Computed values

Crystal & Space group & System & Method & Remark & Result \\
\hline
Pd$_{2}$Al$_{3}$ & P$\bar{3}$m1 & free-standing [2$\bar{1}$$\bar{1}$0] NW (diameter 0.58 nm), Al$_{4}$Pd$_{3}$ per period, 7 atoms in total & PBEsol on rescaled r2SCAN geometries & not checked against measurements & excess energy with respect to bulk at 0 K with metallic palladium as the reference for surplus atoms 1.159 eV/atom; excess energy normalised by nominal surface area (T = 0 K, extra atoms referred to palladium metal) 1.70 J/m² \\
NbSi2 & P6222 & free-standing 1.18 nm diameter [2-1-10] nanowire, 36 atoms per repeat, as Nb12Si24 & RPBE on rescaled r2SCAN geometries & not checked against measurements; partly reconstructed from the ideal cut & E − E$_{bulk}$ per atom at 0 K 0.642 eV/atom; effective surface energy γ$_{eff}$ at 0 K (excess energy per nominal area) 2.04 J/m² \\